Calculated properties

At the GGA-PBEsol level, La4SOSe4 (Amm2) shows a V/N of 25.5 Å³ per atom.
At the r²SCAN level, La5Ru2Au (Fmmm) shows a lattice parameter a of 11.16 angstrom, a lattice constant b of 11.16 angstrom and a c lattice constant of 14.14 angstrom.